Calculated properties

Compound & Case & Method & Remark & Result \\
\hline
F/NH-terminated a-Si₃N₄ (4.3 F/nm², 4.3 NH/nm²) & etch step (*N)3SiF + COF2(g) → (*N)2SiF2 + *N(COF) (COF2 breaking the Si-N back bond), reacting Si: initial d(Si-F) = 1.58 Å, d(Si-N) = 1.73, 1.77, 1.80 Å, 1.77 Å bond broken, 1.16 nm² supercell & HSE06-D3(BJ)//r2SCAN+rVV10 & one patch of a glass that a learned potential made; one site of one small amorphous model; the surface is metastable, as it has a lower form & theoretical thin-slab bandgap (before the etch step, surface states included) 4.96 eV; highest occupied level of the slab relative to the vacuum level before reaction -6.93 eV; lowest unoccupied level of the slab relative to the vacuum level before reaction -1.96 eV; theoretical band gap of the thin slab at the transition state, including surface states 5.09 eV \\
amorphous SiO2 with 4.1 OH per nm² & reaction O-H* + SiH3(NiPr2) → O-SiH2(NiPr2)* + H2 (first ligand exchange), 1.45 nm² cell & HSE06-D3(BJ)//r2SCAN+rVV10 & one patch of a glass that a learned potential made & theoretical electronic gap of the thin slab model with its surface states prior to the reaction step 7.32 eV; highest occupied level of the slab relative to the vacuum level before the reaction -9.09 eV; slab LUMO energy relative to vacuum before the reaction step -1.78 eV; theoretical thin-slab band gap including surface states at the transition state 5.13 eV; theoretical thin-slab band gap with surface states for the product surface after any gaseous product has desorbed 4.94 eV; ε_HOMO of the product slab relative to the vacuum level after removal of any volatile product -6.51 eV \\
unpassivated GaN(10-10) surface & etch step (*N)2(*NCl)GaCl → the surface without it + GaCl(g) (GaCl leaving; once the site has reacted with 1 Cl2), in-plane cell area of 0.99 nm² & r2SCAN+rVV10 & it's only for a move to another site; the saddle may be that of another motion & theoretical band gap of the thin slab at the transition state, including surface states 1.60 eV \\
H-Ge(100) surface (2×1, 1 H on each dimer atom) & etch step (*Ge)GeF3 + HF(g) + H2O(g) → *GeH + GeF4(g) + H2O(g) (HF breaking the last Ge-Ge back bond, with H2O as the proton's relay; once the site has reacted with 2 HF), in-plane cell area of 1.28 nm² & r2SCAN+rVV10 & its k-points omit Γ, so the gap may be too wide; may include the relief of strain in an etched pit & theoretical electronic band gap of the thin slab model at the end of the step, including surface states, with any evolved gas removed 1.51 eV \\
(NH₂ + H)/AlN(10-10) at a coverage of one NH₂ on each surface Al and one H on each surface N & reaction N-AlMeCl* + NH2 → N-AlCl(CH2)* + NH3 (hydrogen abstraction by a radical; following N-H* + AlMe2Cl → N-AlMeCl* + CH4; the grafted Al is bonded to one N and one NH2 of the surface), simulation cell of area 0.93 nm² & r2SCAN+rVV10 & - & theoretical electronic gap of the thin slab model with its surface states prior to the reaction step 4.19 eV; theoretical thin-slab band gap including surface states at the transition state 2.08 eV; theoretical thin-slab band gap with surface states for the product surface after any gaseous product has desorbed 2.80 eV \\
OH-terminated 4H-SiC(0001) (one OH per surface Si atom) & etch step (*C)3Si(OH) + HF(g) + HF(g) → (*C)2SiF(OH) + *CH + HF(g) (HF breaking the Si-C back bond, with a second HF as the proton's relay), in-plane cell area of 0.98 nm² & HSE06-D3(BJ)//r2SCAN+rVV10 & on the hexagonally stacked one of this polytype's two terraces & theoretical thin-slab bandgap (before the etch step, surface states included) 3.38 eV; highest occupied level of the slab relative to the vacuum level before reaction -6.29 eV; lowest unoccupied level of the slab relative to the vacuum level before reaction -2.91 eV; theoretical electronic band gap of the thin slab model at the end of the step, including surface states, with any evolved gas removed 3.34 eV; position of the slab's highest occupied electronic level after the step and loss of any gaseous product (vacuum level set to zero) -6.43 eV; lowest unoccupied energy level of the slab relative to vacuum after the reaction step and removal of any gaseous product -3.10 eV \\
clean AlN(11-20) & neutral Y atom on Al's site, 1.07 nm² cell & HSE06-D3(BJ)//r2SCAN+rVV10 & its k-points omit Γ, so the gap may be too wide & theoretical gap of the thin slab with its surface states (with Y in the top atomic layer) 4.17 eV; highest occupied level of the slab (with Y in the top atomic layer, relative to vacuum) -5.68 eV; lowest unoccupied level of the slab (with Y in the top atomic layer, relative to vacuum) -1.51 eV; theoretical gap of the thin slab with its surface states (with Y in the second atomic layer) 4.44 eV; highest occupied level of the slab (with Y in the second atomic layer, relative to vacuum) -6.45 eV; lowest unoccupied level of the slab (with Y in the second atomic layer, relative to vacuum) -2.01 eV \\
bare α-Al2O3(0001) & etch step SF4(g) → F (on 1 Al) + SF3 (near the surface, with no covalent bond to it), where the SF3 is held as a cation (SF4 breaking its S-F bond), 1.37 nm² cell & HSE06-D3(BJ)//r2SCAN+rVV10 & - & theoretical thin-slab bandgap (before the etch step, surface states included) 6.16 eV; highest occupied level of the slab relative to the vacuum level before reaction -7.44 eV; lowest unoccupied level of the slab relative to the vacuum level before reaction -1.28 eV; theoretical band gap of the thin slab at the transition state, including surface states 4.52 eV; theoretical energy gap E_g of the thin slab with its surface states after reaction, before product desorption 5.13 eV \\
Si(100)-2×1 slab with the dangling bond of every dimer atom saturated by one H & reaction Si-H* + AlMe2(OiPr) → Si-Me* + AlHMe(OiPr) (ligand's swap with surface hydrogen), simulation cell of area 1.18 nm² & r2SCAN+rVV10 & its k-points omit Γ, so the gap may be too wide & theoretical electronic gap of the thin slab model with its surface states prior to the reaction step 1.69 eV; theoretical thin-slab band gap including surface states at the transition state 1.66 eV; theoretical thin-slab band gap with surface states for the product surface after any gaseous product has desorbed 1.68 eV \\
bare GaAs(110) & etch step HF(g) → F (on 1 Ga) + H (on 1 As) (HF splitting its H-F bond, starting over Ga and As), 1.35 nm² cell & HSE06-D3(BJ)//r2SCAN+rVV10 & its k-points omit Γ, so the gap may be too wide & theoretical thin-slab bandgap (before the etch step, surface states included) 2.02 eV; highest occupied level of the slab relative to the vacuum level before reaction -5.70 eV; lowest unoccupied level of the slab relative to the vacuum level before reaction -3.68 eV; theoretical band gap of the thin slab at the transition state, including surface states 2.03 eV; theoretical energy gap E_g of the thin slab with its surface states after reaction, before product desorption 2.02 eV \\
hydroxylated monoclinic ZrO2(-111), with 2.3 terminal OH, 2.3 bridging OH and 2.3 H2O per nm² & reaction O-H* + SiMe3(NMe2) → O-SiMe3* + HNMe2 (first ligand exchange), simulation cell of area 1.33 nm² & HSE06-D3(BJ)//r2SCAN+rVV10 & - & theoretical electronic gap of the thin slab model with its surface states prior to the reaction step 5.58 eV; highest occupied level of the slab relative to the vacuum level before the reaction -7.37 eV; slab LUMO energy relative to vacuum before the reaction step -1.79 eV; theoretical thin-slab band gap with surface states for the product surface after any gaseous product has desorbed 5.58 eV; ε_HOMO of the product slab relative to the vacuum level after removal of any volatile product -7.10 eV; slab LUMO energy relative to vacuum after the reaction step (any gaseous product removed) -1.53 eV \\
unpassivated In₀.₅Ga₀.₅As(110) surface & etch step HF(g) → F (on 1 In) + H (on 1 As) (HF splitting its H-F bond, starting over In and As), in-plane cell area of 1.46 nm² & r2SCAN+rVV10 & its k-points omit Γ, so the gap may be too wide; the alloy is an ordered stand-in & theoretical thin-slab bandgap (before the etch step, surface states included) 1.63 eV; theoretical band gap of the thin slab at the transition state, including surface states 1.63 eV; theoretical energy gap E_g of the thin slab with its surface states after reaction, before product desorption 1.61 eV \\
Si₀.₅Ge₀.₅(100)-(2×1):H (one H per dimer atom) & etch step (*Si)SiH3 + *Ge-H → *Si + *Ge + SiH4(g) (SiH4 leaving, with a neighbour's H; once the site has reacted with 2 H2), Si–H = 1.48/1.48/1.49 Å and Si–Si = 2.35 Å at the reacting Si before scission of its 2.35 Å bond, 1.22 nm² supercell & HSE06-D3(BJ)//r2SCAN+rVV10 & its k-points omit Γ, so the gap may be too wide; may include the relief of strain in an etched pit; one random arrangement of the alloy & theoretical electronic band gap of the thin slab model at the end of the step, including surface states, with any evolved gas removed 1.00 eV; position of the slab's highest occupied electronic level after the step and loss of any gaseous product (vacuum level set to zero) -5.34 eV; lowest unoccupied energy level of the slab relative to vacuum after the reaction step and removal of any gaseous product -4.34 eV \\
clean (110) surface of GaP & reaction Ga(CH3)3(g) → Ga(CH3)2* + CH3* (dissociative adsorption; Ga(CH3)2 goes to the P atom and CH3 to the Ga atom) at two bonded surface atoms (bare Ga and bare P), simulation cell of area 1.25 nm² & HSE06-D3(BJ)//r2SCAN+rVV10 & its k-points omit Γ, so the gap may be too wide & theoretical electronic gap of the thin slab model with its surface states prior to the reaction step 2.34 eV; highest occupied level of the slab relative to the vacuum level before the reaction -6.03 eV; slab LUMO energy relative to vacuum before the reaction step -3.69 eV; theoretical band gap E_g of the thin slab with its surface states in the product-adsorbed configuration 2.34 eV \\
clean AlN(11-20) & neutral Ga atom on Al's site, 1.07 nm² cell & HSE06-D3(BJ)//r2SCAN+rVV10 & its k-points omit Γ, so the gap may be too wide & theoretical gap of the thin slab with its surface states (with Ga in the top atomic layer) 4.72 eV; highest occupied level of the slab (with Ga in the top atomic layer, relative to vacuum) -6.64 eV; lowest unoccupied level of the slab (with Ga in the top atomic layer, relative to vacuum) -1.92 eV; theoretical gap of the thin slab with its surface states (with Ga in the second atomic layer) 4.74 eV; highest occupied level of the slab (with Ga in the second atomic layer, relative to vacuum) -6.60 eV; lowest unoccupied level of the slab (with Ga in the second atomic layer, relative to vacuum) -1.86 eV \\